Calculated properties

Task: estimate the HISS result for Ga substituting for Al (next to 6 Al, 4 Ni and 4 Ru) in RuRhNiAl3 (P4mm) (1 in 12).
Answer: density of states within about 0.4 eV of the Fermi level 0.170 states/eV per atom

Task: estimate the HSE06 result for Mg$_5$In$_6$Ga(001) surface (Immm) (13.5 Å thick layer).
Answer: computed band gap 0.00 eV